First-principles data

MoCl5 adsorbed on a full inhibitor layer of benzenethiol (bound by PhSH + OH* → C6H5S* + H2O; 2.7 per nm²), less one molecule per cell, on amorphous Al2O3 with 7.2 OH per 100 Å² of surface (1.11 nm² cell) was studied in rev-vdW-DF2//r2SCAN+rVV10 (remark: not checked against measurements; one patch of a glass that a learned potential made; the slab has a lower form), where its molecular adsorption energy (negative if bound) equals -1.55 eV.
W(CO)4⁻ formation from gaseous W(CO)4(PH3) by electron-induced dipolar dissociation with loss of PH3⁺ was studied in PBE0-D3(BJ)//ωB97X-D3(BJ) (remark: not checked against measurements), where its thermochemical threshold energy at 0 K equals 9.37 eV.